## VPtS2Se2 (C2/m), sheet, 2 layers
r2SCAN meta-GGA results
net moment: 0.19 μB per atom

## (100) tetragonal Ni3Rh4Ge surface (I4/mmm), 9.5 Å film
r2SCAN meta-GGA results
remark: doubtful
net moment: 0.58 μB per atom

## MnCo5Zn2 (I4/mmm)
DFT (PBEsol) results
net moment: 1.12 μB per atom

## (100) orthorhombic ordered Mn2Ga0.5Al0.5 surface (Cmmm), 3.9 Å film
r2SCAN meta-GGA results
net moment: 2.35 μB per atom

## MnFeAs (P-62m), (10-10) surface, 21.4 Å film
r2SCAN meta-GGA results
net moment: 1.70 μB per atom

## monoclinic Mn2Li3NaBr4Cl4 (Pm)
r2SCAN meta-GGA results
net moment: 0.71 μB per atom

## MnFe2 (Fmmm), (001) surface, 11.9 Å film
r2SCAN meta-GGA results
net moment: 1.90 μB per atom

## orthorhombic Ni2Co2GeSi3 (Fmm2)
BEEF-vdW results
net moment: 0.08 μB per atom

## Rb2VCl4Br2 (I4/mmm)
r2SCAN meta-GGA results
net moment: 0.11 μB per atom

## FeMnBaP2, (100)-cut slab, about 8 Å thick
vdW-DF2 results
net moment: 0.64 μB per atom

## Pt2Fe2V, (001)-cut slab, about 8 Å thick ({110} on the underlying tetragonal axes), with Pd for the outermost Pt
r2SCAN meta-GGA results
remark: doubtful
net moment: 0.84 μB per atom

## trigonal Sn2FeSr2BaO9 (P-3m1)
PBEsol+SOC results
net moment: 0.27 μB per atom